Computed values

Crystal, System, Functional, Remark, (0/+) defect level above the top of the valence band [eV], (0/+) defect level below the bottom of the conduction band [eV]
ζ-niobium pentoxide, Sn_Nb center, HSE06 hybrid DFT, the carriers may be the host's own; a charge may not be stable; the host's gap is unsure; not checked against measurements, 0.63, 3.54